Calculated properties

compound  theory  remark  result
amorphous Fe75B12Si7Mo6  r2SCAN  a learned potential made the glass  mass density (ρ) 7.424 g/cm³; mean number of nearest neighbours 12.3; average bond distance 2.530 Å; energy of formation ΔEf 0.0452 eV per atom
a-Te-Se-Sb-Ge (28 at.% Se, 22 at.% Sb and 21 at.% Ge, balance Te)  r²SCAN+rVV10  a learned potential made the glass  mass density (ρ) 5.305 g/cm³; Young's modulus (Y) 21.4 GPa; mean number of nearest neighbours 2.73; average bond distance 2.678 Å; energy of formation ΔEf -0.0670 eV per atom
a-Ti-Bi-O (cation ratio Ti:Bi = 88:12)  r²SCAN+rVV10  a learned potential made the glass  mass density (ρ) 4.675 g/cm³; Young's modulus (Y) 105 GPa; mean coordination of the cations 5.77; average bond distance 2.005 Å; energy of formation ΔEf -3.10 eV per atom
a-La20.1Si17.3Ta2.8O35.9N23.9  a learned potential  -  mass density (ρ) 5.282 g/cm³; number density of atoms 67.74 atoms/nm³; average cation CN 5.616
amorphous Co62B23Fe15  r2SCAN  a learned potential made the glass  mass density (ρ) 8.073 g/cm³; mean number of nearest neighbours 12.1; average bond distance 2.399 Å; energy of formation ΔEf 0.00437 eV per atom
amorphous zinc tungsten indium oxide (Zn0.66W0.2In0.14O1.47)  r²SCAN+rVV10  a learned potential made the glass  mass density (ρ) 6.386 g/cm³; Young's modulus (Y) 80.3 GPa; mean coordination of the cations 4.71; average bond distance 1.990 Å; energy of formation ΔEf -1.82 eV per atom
Ti-Ca-Mo-W amorphous alloy (17 at.% Ca, 8 at.% Mo and 6 at.% W, balance Ti)  r2SCAN  a learned potential made the glass  mass density (ρ) 4.686 g/cm³; mean number of nearest neighbours 12.0; average bond distance 3.035 Å; energy of formation ΔEf 0.254 eV per atom
a-Ti-Pb-O (cation ratio Ti:Pb = 90:10)  r²SCAN+rVV10  a learned potential made the glass  mass density (ρ) 4.600 g/cm³; Young's modulus (Y) 116 GPa; mean coordination of the cations 5.83; average bond distance 2.035 Å; energy of formation ΔEf -3.17 eV per atom
amorphous Si35Ta35La30 oxide  a learned potential  -  mass density (ρ) 5.503 g/cm³; number density of atoms 68.07 atoms/nm³; average cation CN 5.611
a-Se-Te-Ge (28 at.% Te and 17 at.% Ge, balance Se)  r²SCAN+rVV10  a learned potential made the glass  mass density (ρ) 4.664 g/cm³; Young's modulus (Y) 16.0 GPa; mean number of nearest neighbours 2.37; average bond distance 2.482 Å; energy of formation ΔEf -0.0599 eV per atom
a-Si24.4Mg15.6O51N9  r²SCAN+rVV10  a learned potential made the glass  mass density (ρ) 2.751 g/cm³; Young's modulus (Y) 106 GPa; mean coordination of the cations 4.23; average bond distance 1.809 Å; energy of formation ΔEf -2.67 eV per atom
amorphous aluminum silicon titanium oxide (Al0.7Si0.22Ti0.08O1.65)  r²SCAN+rVV10  a learned potential made the glass  mass density (ρ) 3.059 g/cm³; Young's modulus (Y) 127 GPa; mean coordination of the cations 4.54; average bond distance 1.789 Å; energy of formation ΔEf -3.15 eV per atom